Simulation summary

Within r²SCAN+D3(BJ), Li2TeI3Br3 [Cm, No. 8] is found to have a V/N of 32 Å³ per atom.
ScSi2 [Cmcm] (on the lattice of ScGe2) was studied in DFT-PBEsol, where its DOS near E_F (about ±0.2 eV) equals 0.396 states/eV per atom.
Lu10PN [P2/m] was studied in DFT-r2SCAN (remark: without LO-TO splitting), where its top zone-centre optical mode equals 422 cm-1.
Na2PtSe2 [Cmc21] (-1.2% uniaxial strain along [010]) was studied in DFT-r2SCAN, where its strain energy E_s equals 0.370 meV atom⁻¹ and its axial stress under uniaxial loading (tensile positive) equals -0.446 GPa.
Within DFT-HSE06, Mg2Cd2ZnSe5 [Imm2, No. 44] is found to have a bulk modulus B_0 of 51 GPa.
KScTi2O6 [Imm2, No. 44] was studied in DFT-HSE06, where its calculated direct band gap equals 3.927 eV and its hole effective mass m_h* harmonically averaged over directions equals 0.935 m_e.
ZrTiMo2S8 [Cm, No. 8] was studied in rVV10, where its bulk modulus B_0 equals 51 GPa.
Ta2Fe [P-3m1, No. 164] (at 2.5 GPa) was studied in DFT-r2SCAN, where its V/N equals 15 Å³ per atom.
Ga3Sn [Pm-3m, No. 221] was studied in DFT-PBEsol, where its V/N equals 20 Å³ per atom.
Within MS1, GaAlBP3 [P3m1, No. 156] (at 4 GPa) is found to have a calculated direct band gap of 1.903 eV.
TaMo5 [C2/m, No. 12] was studied in SOGGA11, where its DOS near E_F (about ±0.2 eV) equals 0.527 states/eV per atom.
Within DFT-r2SCAN, Cd3Hg3Se5Te [P3m1] is found to have a V/N of 30 Å³ per atom.
Within mBEEF, Mg3ZnSe4 [R-3m, No. 166] (at 7.5 GPa) is found to have a V/N of 18 Å³ per atom.
Within GAM, In3GaSe3S [R3m, No. 160] (at 2 GPa) is found to have a calculated direct band gap of 0.701 eV.
Within DFT-PBEsol, LiGaC [F-43m, No. 216] is found to have a static k value of 15.
Within HSE03, HfTiPt2W2 [Imm2, No. 44] is found to have a V/N of 17 Å³ per atom.
Within DFT-PBEsol, Cu2Al3 [P-3m1, No. 164] (on the lattice of Ru2Al3) (remark: without LO-TO splitting) is found to have a top zone-centre optical mode of 331 cm-1.
Within HSEsol, TiCuIn [P63/mmc] is found to have a bulk modulus B_0 of 124 GPa.
PdPtAg2 [F222, No. 22] was studied in DFT (LDA), where its DOS near E_F (about ±0.4 eV) equals 0.822 states/eV per atom.
Within DFT-PBEsol, AuAsS [Pnma, No. 62] is found to have a DOS near E_F (about ±0.4 eV) of 0.203 states/eV per atom, a G_Hill of 10.88 GPa, an E_VRH of 31.03 GPa, a VRH Poisson's ratio of 0.425, a polycrystalline longitudinal sound velocity of 3.339 km/s and a S-wave velocity of the polycrystalline material of 1.202 km/s.
Ga2Se3 [Imm2, No. 44] (on the lattice of Ga2S3) was studied in r²SCAN+D3(BJ), where its calculated direct band gap equals 1.402 eV. In the lab, unstrained Ga2Se3 (α, sphalerite, F-43m) shows a smallest direct gap of 2.1 eV.
InGa6N4Sb3 [Cm, No. 8] was studied in DFT-PBEsol, where its formation energy equals 0.0 eV per atom.
CrF6 [R-3] (at 4 GPa) was studied in HSE06+BSE, where its binding energy of the first direct exciton equals 2.404 eV and its lowest optically allowed excitonic transition energy equals 2.376 eV.
Within PBEsol+D3(BJ), In3GaPSb3 [Pm] is found to have a formation energy of 0.0 eV per atom.
ZrPt2Se3Te3 [P3m1, No. 156] was studied in r²SCAN+D3(BJ), where its crystal density equals 8.326 g/cm3, its ⟨d_NN⟩ equals 2.669 angstrom, its lattice constant a equals 3.849 angstrom, its c-axis length equals 17.11 angstrom and its average nearest-neighbor distance at the 6-coordinate Zr site equals 2.880 angstrom.
Within MACE-MPA-0 (machine-learned potential), Sr2SnO3Se [Ama2] is found to have a formation energy of -2.1 eV per atom.
Within r²SCAN+SOC, CaLaIrCu [Amm2, No. 38] is found to have a formation energy of -0.4 eV per atom.
Ag2Bi2O2SSe [P4mm, No. 99] was studied in HSE06+D3(BJ), where its calculated band gap equals 1.2 eV.
MgZnCd2Se4 [Cm] was studied in DFT-PBEsol, where its bulk modulus B_0 equals 53 GPa.
Within DFT-r2SCAN, ScTlSSe [P-6m2, No. 187] is found to have a hole effective mass m_h* harmonically averaged over directions of 0.313 m_e.
Within LMBJ, YAlWS6 [P312, No. 149] (remark: doubtful) is found to have a hole effective mass m_h* harmonically averaged over directions of 0.447 m_e.
Zn3SSe2 [Imm2, No. 44] was studied in Stillinger-Weber (force field), where its V/N equals 22 Å³ per atom.